Compound  Symmetry  Case  Theory  Result
Sb4SiSe2S6  R3m, rhombohedral  -  HSE06 hybrid DFT  optical transition energy (median) 4.455 eV; energy relative to the composition-weighted average of Sb4SiSe8 and Sb4SiS8 in their F-43m forms 2.346 meV atom⁻¹
ThPt2  I4/mmm, tetragonal  (100)-oriented surface, d_slab = 8.3 Å  r2SCAN meta-GGA  workfunction 3.88 eV